{"formula": "zinc-blende GaP", "sg": "F-43m, no. 216", "case": "tin substitutional on phosphorus, net magnetization 1 μB (q = 0), 0 μB (q = -1)", "xc": "r²SCAN", "remark": "such barriers missed their lab check, and real ones can be far lower", "height of the crossing point above the initial-state minimum in the configuration coordinate diagram, electron capture at q = 0 [eV]": 1.54, "Marcus barrier for valence-band hole capture by the -1 charge state [eV]": 0.06}
{"formula": "wurtzite GaN", "sg": "P63mc", "case": "Cd on Ga's site next to Sc on Ga's site, charge 0, spin 1/2, about Cs symmetry, nucleus: Sc with 4 N at 2.04 to 2.07 Å, part of the defect, 5.2 Å from the atom with the most spin", "xc": "r2SCAN on HSE06 geometries", "Voronoi spin population of the atom [electrons]": 0.007}
{"formula": "Ir(hfac)(CO)2 + SiH4 → IrH(SiH3)(hfac)(CO)2 (gas phase, oxidative addition)", "case": "hfac: hexafluoroacetylacetonate", "xc": "ωB97X-D3(BJ)", "entropy of the singlet transition state relative to the separated reactants at 298 K and 1 bar [J/(mol K)]": -138.5, "zero-point vibrational energy contribution to the enthalpy of activation from separated reactants along the singlet path [kJ/mol]": 3.6}
{"formula": "α-cristobalite SiO2(101) with 4.9 single silanols per nm²", "case": "band of the Si-O stretch of OH bonded to Si (2 modes per cell) at the reacting site before the step Hf-O-H* + GaMe3 → Hf-O-GaMe2* + CH4 (earlier: HfCl4 binds at O-H and loses Cl as HCl, then H2O replaces the grafted group's Cl with OH, releasing HCl (three times)), 1.6 nm² cell", "xc": "rev-vdW-DF2", "remark": "such values missed their lab check in r2SCAN+rVV10", "intensity-weighted band center in the harmonic approximation [cm-1]": 919}
{"formula": "bare (10-10) β-Si3N4", "case": "C atom (bonded to 3 H and N; one of 8 alike) of intact adsorbed Hf(NMe2)4, adsorbed at an areal density of 0.76/nm²", "xc": "PBEsol ΔSCF on r2SCAN+rVV10 geometries", "remark": "not checked against measurements; at best metastable, as a reacted form is lower; a bond of the surface opens", "core-level C 1s binding-energy shift relative to C bonded to 3 H and N in gaseous Hf(NMe2)4, a mean over 8 such atoms [eV]": 1.64}
{"formula": "adsorbed CF2C(O)CHC(CF3)O → adsorbed CF3C(O)CHC(CF)O + adsorbed F on θ-CuAl2(101) with Al/Cu termination", "xc": "RPBE//rev-vdW-DF2", "remark": "not checked against measurements", "reaction energy at infinite separation of the adsorbed species [eV]": -2.09}
{"formula": "polar orthorhombic (space group No. 29) HfO2 co-substituted with Al (3.12% of cation sites) and Y (3.12% of cation sites) plus compensating O-site vacancies (1.56% of O sites)", "case": "zero stress, single Hf30AlYO63 SQS, homogeneous polarization switching via the tetragonal phase", "xc": "r2SCAN+rVV10", "remark": "the tetragonal structure is distorted", "average relative displacement of anions and cations on polarization reversal [Å]": 0.523, "average effective charge carried by an anion during switching [e]": -1.94}
{"formula": "cubic InP", "sg": "F-43m, no. 216", "case": "germanium substitutional on phosphorus, charge 0, spin 1/2, about C1 symmetry, nucleus: P with 4 In at 2.55 to 2.57 Å, 4.25 Å from the atom with the most spin", "xc": "PBEsol on HSE06 geometries", "remark": "sensitive to the k-mesh; the isotropic part lacks core polarization; in a test radical the isotropic part was over 25% off the all-electron value", "isotropic component of the phosphorus-31 hyperfine tensor [MHz]": 14.1, "anisotropic part of the ³¹P hyperfine tensor, (A∥ − a_iso)/2 [MHz]": 14.7}
{"formula": "hexagonal La2O3", "sg": "P-3m1, no. 164", "case": "cobalt substitutional on lanthanum, Δμ_i = 0 for all elements, relative to the elemental phases", "xc": "HSE06", "remark": "a hybrid suits this metal reservoir poorly; not checked against measurements", "ΔE_f(q = -1) with the Fermi energy at the VBM [eV]": 8.33, "ΔE_f(q = -2) with the Fermi energy at the VBM [eV]": 12.50, "ΔE_f(q = -3) with the Fermi energy at the VBM [eV]": 17.36}
{"formula": "anatase TiO2", "sg": "I4_1/amd, no. 141", "case": "nitrogen substitutional on oxygen, total magnetic moment 2 μB for q = +3 and 1 μB for q = +2, metastable configuration at q = +2", "xc": "HISS", "remark": "one charge is never the lowest (negative U); from an extrapolated curve; such barriers missed their lab check, and real ones can be far lower", "height of the crossing point above the initial-state minimum in the configuration coordinate diagram, electron capture at q = +3 [eV]": 0.01}
{"formula": "Si dangling-bond defect of the Si_2O≡Si type near the interface of HfSiO4 on Si(001)", "case": "0.7 Å into the Si from interface 1, the upper (001) face of Si against HfSiO4, total charge 0, reaction: Si• + HCl → Si-Cl + H", "xc": "LC-ωPBE", "remark": "one path at one site in one model; not checked against measurements", "reaction energy from isolated reactants to isolated products [eV]": 0.50}
{"formula": "wurtzite AlN", "sg": "P63mc", "case": "C on N's site next to Hf on Al's site, charge -1, spin 1/2, about Cs symmetry, nucleus: Al with 4 N at 1.85 to 1.90 Å, 5.32 Å from the atom with the most spin, mean of 2 alike", "xc": "HSE06", "remark": "the isotropic part lacks core polarization", "smallest-magnitude principal component of A(²⁷Al) [MHz]": 22.7, "²⁷Al principal hyperfine constant A_ii (middle in magnitude) [MHz]": 22.8, "largest-magnitude principal value of the ²⁷Al hyperfine tensor [MHz]": 25.9}
{"formula": "amorphous Ta75Si25 with one Ta atom replaced by Bi", "case": "average over sites", "xc": "r²SCAN", "remark": "not checked against measurements; a learned potential made the glass; only 2 sites gave a value; sites were chosen for an easy hop of the host's atom", "binding energy of the solute–V_Ta pair at neighbouring sites (positive = bound) [eV]": 0.66}
{"formula": "rutile SnO2", "sg": "P4_2/mnm, no. 136", "case": "scandium substitutional on tin, net magnetization 2 μB (q = +1), 1 μB (q = 0)", "xc": "DD-r2SCAN", "configuration coordinate displacement ΔQ for the +1/0 transition [amu^½ Å]": 3.22, "maximum ionic displacement between the +1 and 0 charge states [Å]": 0.18}
{"formula": "amorphous InZnO_x (In/Zn = 5/1)", "case": "O atom (bonded to 2 In and 2 Zn; 3.68 Å from the defect) at interstitial H (charge +1; as a hydroxyl; nearest metals Zn at 2.5 Å, Zn at 2.5 Å, In at 2.7 Å, In at 2.7 Å and In at 2.8 Å)", "xc": "LAK on r2SCAN geometries", "remark": "such values missed their lab check; a learned potential made the glass", "¹⁷O quadrupolar coupling constant C_Q [MHz]": 1.00}
{"formula": "gas-phase silylation Ni(tmeda)Cl2 + SiH2Cl2 → Ni(SiHCl2)(tmeda)Cl + HCl", "case": "tmeda: tetramethylethylenediamine", "xc": "ωB97M-V//ωB97X-D3(BJ)", "remark": "not checked against measurements; spin-contaminated", "activation enthalpy at 298 K relative to the separated reactants on the singlet surface [kJ/mol]": 137.3}
{"formula": "the gas-phase reaction HfCp2Cl2 + Si(OSiH3)3 → HfCp2Cl + SiCl(OSiH3)3", "case": "second reactant: a molecular model of an E′ centre, which is a threefold Si with an unpaired electron; surface modeled: silica", "xc": "ωB97M-V//ωB97X-D3(BJ)", "remark": "not checked against measurements; strong spin-orbit coupling is left out", "enthalpic barrier at 298 K from infinitely separated reactants along the doublet reaction path [kJ/mol]": 8.6}
{"formula": "bare (1-102)-oriented α-Al2O3 substrate", "case": "ordered monolayer of the thiol C18H38S (R-SH → RS* + H*, R = octadecyl, H* on a surface anion)", "xc": "optB88-vdW on rev-vdW-DF2 geometries", "remark": "this kind of calculation missed its lab check", "packing density with the lower energy per molecule (2.74 vs. 4.11) [molecules/nm²]": 4.11}
{"formula": "near-interface Si dangling bond with three Si back-bonds at HfO2/Si(001)", "case": "0.7 Å into the Si from interface 2, the lower (001) face of Si against HfO2, total charge 0, reaction: Si• + H2S → Si-SH + H", "xc": "r²SCAN", "remark": "one path at one site in one model; the released atom ends up bonded, not free; the reactants have a lower arrangement; not checked against measurements", "energy change from the isolated neutral dangling bond and gaseous H2S to the initial state [eV]": 0.21}
{"formula": "hydrogenated amorphous silicon carbide (SiC:H) with 42% H (modelled as Si40C44H60)", "case": "reaction Si-C + HCl → Si-Cl + H-C of one molecule with one Si-C bond, at one 1.9 Å bond picked for a low transition state, with the attacked Si bonded to 4 C, and the leaving C to 4 Si at angles of 84°, 104° and 136° to the bond", "xc": "rev-vdW-DF2 on r2SCAN+rVV10 geometries", "remark": "not checked against measurements; the glass is a bond-switching model", "reactant complex energy with respect to the isolated molecule and the empty glass [eV]": -0.18}
{"formula": "amorphous In-Ga oxide (In:Ga = 3:1)", "case": "O atom (bonded to 4 In; 3.56 Å from the defect) (the higher in coupling of 2 such) at an O vacancy (charge 0; the missing O was bonded to 2 In and 1 Ga; nearest metals In at 1.9 Å, In at 2.1 Å, Ga at 2.1 Å, In at 3.4 Å and In at 3.5 Å)", "xc": "HSE06 on r2SCAN geometries", "remark": "such values missed their lab check; a learned potential made the glass; it may ionize in a larger cell", "¹⁷O quadrupolar coupling constant C_Q [MHz]": -1.60}
{"formula": "m-phase (P21/c) HfO2 containing 12.5 at.% Y on a cation basis and compensating V_O on 3.12% of the O sites, with Y successively filling adjacent cation planes parallel to (001) of the polar phase", "case": "relaxed lattice, Hf28Y4O62 simulation cell", "xc": "LDA", "remark": "not checked against measurements; a more distorted form of the stress-free polar phase is lower", "energy above the polar orthorhombic phase (Pca2_1) [meV per formula unit]": -23.4}
{"formula": "Ti adatom on W(211)", "xc": "RPBE", "remark": "the same calculation in r2SCAN+rVV10 missed its lab check on barriers", "hopping diffusion barrier E_hop along the lowest-barrier direction [eV]": 0.527, "activation energy for surface diffusion by hopping, second-lowest-barrier direction [eV]": 2.281, "activation barrier for atomic exchange between the adatom and the surface layer [eV]": 2.048}
{"formula": "antipolar orthorhombic Pbca HfO2 with an aluminum cation fraction of 12.5% and a compensating oxygen-vacancy concentration of 3.12% of O sites", "case": "epitaxially strained to the (111) plane of the polar phase at +2% biaxial strain, in its own lowest-energy orientation, single Hf28Al4O62 SQS", "xc": "r2SCAN+rVV10", "remark": "not checked against measurements", "calculated E_gap (counting any defect levels) [eV]": 4.55}
{"formula": "amorphous Ga-Zn oxide (Ga:Zn = 5:1)", "case": "Ga atom (neighbours O at 1.83, 1.85 and 1.86 Å; H at 1.56 Å; nearest metal Ga at 2.87 Å; 1.56 Å from the defect) at an O vacancy holding one H (charge +1; as H on metal; the missing O was bonded to 2 Ga and 1 Zn; nearest metals Ga at 1.6 Å, Zn at 2.3 Å, Ga at 2.8 Å, Ga at 2.8 Å and Ga at 3.2 Å)", "xc": "LAK ΔSCF on r2SCAN geometries", "remark": "not checked against measurements; a learned potential made the glass; without the cell's charged background, about 0.2 eV higher per unit of positive charge", "gallium 2p core-level binding energy minus its mean value in the film without defects [eV]": -0.24}
{"formula": "RuCl4* → RuCl3* + Cl* on Al-terminated RuAl(100) with 14.9 Al/nm² preadsorbed", "case": "simulation cell of 1.07 nm² in the surface plane", "xc": "harmonic transition-state theory on rev-vdW-DF2", "remark": "this method missed its lab check on clean surfaces' barriers; the saddle has no imaginary mode on a rigid slab; the layer is metastable; the saddle is mainly another motion than the bond's breaking; may be too fast, as any rise to the separated fragments isn't counted", "log10 of the reactive sticking coefficient at 300 °C": 0.0}
{"formula": "F-doped amorphous In-Zn-O (one F_O, In:Zn = 1:2)", "case": "O site with Zn–O = 1.88 Å and In–O = 2.03, 2.05 Å before defect formation", "xc": "r²SCAN", "remark": "a learned potential made the glass; not checked against measurements; one site in one model", "Fermi level, counted upwards from the conduction band minimum, at which the ion takes two electrons and parts into a neutral O vacancy and a distant ion (charge +1) [eV]": 0.54}
{"formula": "GaAs(110) (clean surface)", "case": "Ti atom (bonded to 4 N, and to As of the surface) of intact adsorbed Ti(NMe2)4, adsorbed at an areal density of 0.74/nm²", "xc": "r2SCAN ΔSCF on r2SCAN+rVV10 geometries", "remark": "its lab check passed, but had no case like this; its calibration, in a metal, may not carry over; less sure, as electrons probably drifted into a level that the hole pulls down; less sure for a transition metal in a compound", "binding energy E_b of the titanium 2p3/2 level with respect to the vacuum level of the surface without adsorbates (calibrated to one measured line) [eV]": 461.12}
{"formula": "bilayer of α-In2Se3-type Al2Se3 (fourfold side down) in AbBcA CbBaC stacking", "case": "anion positions in capital letters, lowest atomic plane first", "xc": "HSE06 on r2SCAN+rVV10 geometries", "remark": "not checked against measurements", "E_VBM − E_vac(top) at 0.24 of the way from Γ to M [eV]": -7.110, "VBM weight on layer 1 from the bottom [%]": 0.00, "VBM weight on layer 2 from the bottom [%]": 100, "M-valley conduction band edge E_c relative to the vacuum level on the upper side [eV]": -6.678, "contribution of layer 1 from the bottom to the conduction band minimum [%]": 100, "contribution of layer 2 from the bottom to the conduction band minimum [%]": 0.00}
{"formula": "bond-breaking step MoO2Cl2* → MoOCl2* + O* on silicon-precovered molybdenum (321), 5.4 Si nm⁻²", "case": "simulation cell of 1.11 nm² in the surface plane", "xc": "RPBE//rev-vdW-DF2", "E_TS relative to the gas-phase reactant [eV]": -1.57, "transition-state energy relative to that on the clean surface, both referenced to the gas phase [eV]": 2.28}
{"formula": "tetragonal (P42/nmc) ZrO2", "case": "clamped to the polar phase's (101) plane at -2% biaxial strain, in its own lowest orientation", "xc": "PBEsol", "remark": "the same calculation in r2SCAN+rVV10 missed its lab check", "total energy relative to the ferroelectric orthorhombic (Pca2_1) film [meV per formula unit]": 23.7}
{"formula": "pristine Al(111)", "case": "ordered monolayer of the carboxylic acid C12H24O2 (R-COOH → RCOO* + ½ H2, R = undecyl), 4.15 molecules/nm², 2 per cell", "xc": "optB88-vdW on rev-vdW-DF2 geometries", "remark": "not checked against measurements; noisy by about 0.05 eV", "work function of the bare surface [eV]": 4.21}